Simulation summary

melt-quenched amorphous InGaZnO₄ (quench rate 3 K/ps), O atom (bonded to 2 In, 1 Ga and 1 Zn; 3.90 Å from the defect) at an O vacancy (charge +2; the missing O was bonded to 2 In and 2 Ga; nearest metals Ga at 2.0 Å, Ga at 2.3 Å, In at 2.5 Å, In at 2.5 Å and Ga at 3.0 Å)
functional: r2SCAN
remark: not checked against measurements; a learned potential made the glass; without the cell's charged background, about 0.2 eV higher per unit of positive charge; with the core hole its sign may differ
O 1s BE shift (initial state only) vs. mean O BE of the defect-free film: 0.58 eV
initial-state contribution to the O 1s binding energy shift, referenced to the same atom with no defect present: 0.49 eV